DFT results

compound, symmetry, case, theory, remark, ⟨σ_∥⟩ (tension positive) [GPa]
trigonal Sn5SiGe6, P3m1, "(11-20)-plane biaxial strain: -3%, cell clamped out of plane", DFT-LDA, -, -4.995
monoclinic ordered Si1.5Ge1.5N4, Pm, (001) plane strained biaxially by -1.2%, DFT (PBE), -, -4.875
WMoO6, Imma, "+3% biaxial strain in the (001) plane, other dimensions held", DFT (r2SCAN), -, 13.82
cubic AlCuRu, F-43m, (111) plane strained biaxially by +1.5%, RPBE, doubtful, 1.037
Hf2PtNiGe2, P-4m2, +2% biaxial strain in the (001) plane, DFT (PBE), -, 3.994
cubic WS3, Pm-3m, (111) plane strained biaxially by -2.4%, DFT (r2SCAN), -, -3.048
Cu2ZnSiS4, Pmn21, -3.6% biaxial strain in the (001) plane, DFT (PBEsol), -, -6.435
trigonal Cd5PbSe6, P3m1, (0001) plane strained biaxially by +2.4%, DFT (PBE), -, 1.473
monoclinic ScInO3, C2/m, (010) plane strained biaxially by +2%, DFT (PBE), -, 5.258
orthorhombic PdSeS, Pca21, (001) plane strained biaxially by +1.6%, rev-vdW-DF2, -, 1.255
Na3Cu5O4, Cm, "-2.4% biaxial strain in the (001) plane, other dimensions held", DFT (PBEsol), doubtful, -3.826
cubic WZn4O7, F-43m, (111) plane strained biaxially by +1%, DFT-LDA, -, 2.453
monoclinic Ge2BiSbTeSe4, Cm, (100) plane strained biaxially by -2.4%, DFT (PBE), -, -2.002
tetragonal Ta2CaO6, P42/mnm, (100) plane strained biaxially by +1.6%, DFT (PBE), -, 4.346
cubic GeTe, -, (001) plane strained biaxially by +1.5%, DFT (PBE), -, 1.964
Cd2Zn6S7Se, P3m1, -1.6% biaxial strain in the (0001) plane, DFT (PBEsol), doubtful, -2.185
rock-salt InN, Fm-3m, "+1.5% biaxial strain in the (001) plane, other dimensions held", DFT (PBEsol), -, 5.556
orthorhombic Ti2Ba3O7, Fmm2, (001) plane strained biaxially by +2%, DFT (PBEsol), -, 4.731
tetragonal ZrHf3Si4S4, I4mm, (100) plane strained biaxially by -0.8%, DFT (PBE), -, -2.410
monoclinic AgAuTe4, P2/c, (100) plane strained biaxially by -3%, PBE+D3(BJ), -, -2.149
orthorhombic ScYbSi2, Amm2, (100) plane strained biaxially by -0.75%, DFT (PBE), -, -1.241
tetragonal Cu2CaO2, I41/amd, (001) plane strained biaxially by +1%, DFT (PBE), doubtful, 0.763
rhombohedral AlGa2ScO6, R3, (0001) plane strained biaxially by -3%, DFT (PBE), -, -13.97
monoclinic Ge4ScBi3Te10, Pm, (001) plane strained biaxially by -0.75%, DFT (r2SCAN), -, -0.736
monoclinic AlInScN3, C2/m, (100) plane strained biaxially by -3.6%, DFT-LDA, -, -17.33
tetragonal Au2AgN, P4/mmm, (001) plane strained biaxially by +1%, DFT (PBE), -, 2.204
hexagonal ordered W0.8Mo0.2N, P-6m2, "(0001)-plane biaxial strain: +1.6%, cell clamped out of plane", DFT (PBEsol), -, 12.64
trigonal MoC, P3m1, (0001) plane strained biaxially by +1.5%, DFT-LDA, -, 8.945
orthorhombic CuPt5Mn6, Pmmm, (010) plane strained biaxially by -1.6%, DFT (PBE), doubtful, -1.745
orthorhombic GeSi2, Imm2, "(001)-plane biaxial strain: +1.6%, cell clamped out of plane", DFT (PBEsol), -, 2.987
tetragonal TiZrBa2O6, P4/mmm, (001) plane strained biaxially by -4.5%, DFT (PBE), -, -18.22
cubic GaNi4CuSe8, F-43m, "(110)-plane biaxial strain: +1.5%, cell clamped out of plane", DFT (PBEsol), doubtful, 2.817